DFT results

## AgSbF6 (R-3)
SevenNet-l3i5 (machine-learned potential) results
remark: without LO-TO splitting
highest phonon wavenumber at q = 0 (without LO–TO splitting): 580 1/cm

## BiPTe2I2 (Pm)
r2SCAN+D3(BJ) results
remark: without LO-TO splitting
highest phonon wavenumber at q = 0 (without LO–TO splitting): 288 1/cm

## Ni3Pt (R-3m), +3% shear deformation between [1-100] and [0001]
r2SCAN meta-GGA results
remark: without LO-TO splitting
highest phonon wavenumber at q = 0 (without LO–TO splitting): 267 1/cm

## F (Fmmm), at p = 3 GPa
DFT-LDA results
remark: without LO-TO splitting
highest phonon wavenumber at q = 0 (without LO–TO splitting): 897 1/cm

## ordered In0.6Al0.4P0.4Sb0.6 (R3m)
PET-MAD-S 1.6 (machine-learned potential) results
remark: without LO-TO splitting
highest phonon wavenumber at q = 0 (without LO–TO splitting): 426 1/cm

## ScSeF (P63/mmc)
r2SCAN meta-GGA results
remark: without LO-TO splitting
highest phonon wavenumber at q = 0 (without LO–TO splitting): 362 1/cm

## AgAuCl6 (R-3), under biaxial strain of -1.5% in the (0001) plane, other dimensions fixed
DFT-LDA results
remark: without LO-TO splitting
highest phonon wavenumber at q = 0 (without LO–TO splitting): 314 1/cm

## C3IN (P21/m)
LDA+SOC results
remark: without LO-TO splitting
highest phonon wavenumber at q = 0 (without LO–TO splitting): 2258 1/cm

## SnHgCuNaSe4 (I-4), +1.2% (110) biaxial strain
SevenNet-0 (machine-learned potential) results
remark: without LO-TO splitting
highest phonon wavenumber at q = 0 (without LO–TO splitting): 193 1/cm

## In2Te (R-3m), at p = 4 GPa
MACE-MPA-0 (machine-learned potential) results
remark: without LO-TO splitting
highest phonon wavenumber at q = 0 (without LO–TO splitting): 132 1/cm

## YSH (P63/mmc)
vdW-DF-cx results
remark: without LO-TO splitting
highest phonon wavenumber at q = 0 (without LO–TO splitting): 1244 1/cm

## Zn2AgV (P4/mmm)
PET-OMAD-S (machine-learned potential) results
remark: without LO-TO splitting
highest phonon wavenumber at q = 0 (without LO–TO splitting): 249 1/cm